HSE06//r2SCAN+rVV10 predicts that a rearranged form of amorphous Si3N4 with NH2 and NH, after replacing 1.7 NH2 per nm² by F (1.16 nm² cell) (remark: one patch of a glass that a learned potential made) has an E_v of the slab's upper half relative to E_vac of -6.14 eV and a LUMO level of the upper half of the slab relative to vacuum of -0.94 eV.